| Crystal | Case | Theory | Remark | Result |
|---|---|---|---|---|
| α-cristobalite SiO2(101) with 4.9 Si-H per nm² | etch step (*O)3SiH + HCl(g) → (*O)2SiHCl + *OH (HCl breaking the Si-O back bond), in-plane cell area of 1.63 nm² | HSE06-D3(BJ)//r2SCAN+rVV10 | not checked against measurements | adsorption energy ΔE_ads of the unreacted species (more negative = more strongly bound) -0.26 eV; reaction energy from separated reactants to product 0.66 eV; energy of reaction from isolated reactants to product at the most favorable site sampled 0.14 eV |
| 2×1 reconstruction of the clean Si(001) surface | reaction AsH2C(CH3)3(g) → AsHC(CH3)3* + H* (dissociative adsorption; AsHC(CH3)3 goes to the Si atom and H to the Ge atom) at the two atoms of one dimer (bare Si and bare Ge), surface supercell of 2.36 nm² | r2SCAN+rVV10 | not checked against measurements | E_ads of the unreacted molecule (negative = bound) -1.57 eV; reaction energy relative to the separated reactants -2.18 eV |
| Si(100)-(2×1):H with one H on each dimer atom | etch step (*Si)Si(OH)3 + H2O2(g) → *Si(OH) + Si(OH)4(g) (H2O2 breaking the last Si-Si back bond; once the site has reacted with 2 H2O), cell area 1.18 nm² | r2SCAN+rVV10 | not checked against measurements | adsorption energy E_ads prior to reaction, with negative values for exothermic adsorption -0.52 eV; ΔE (separated reactants → separated products) -5.16 eV; energy of the adsorbed product state with respect to the separated reactants -5.81 eV; E_des of the gaseous product 0.66 eV |
| hydroxylated monoclinic HfO2(001), with 7.6 bridging OH per nm² | reaction O-H* + AlMe2Cl → O-AlMeCl* + CH4 (first ligand exchange), 1.06 nm² cell | RPBE//r2SCAN+rVV10 | not checked against measurements | E_ads of the unreacted molecule (negative = bound) -0.72 eV; energy of the separated products relative to the separated reactants -2.69 eV; pre-desorption reaction energy, from separated reactants to adsorbed products -2.49 eV; product desorption energy -0.21 eV |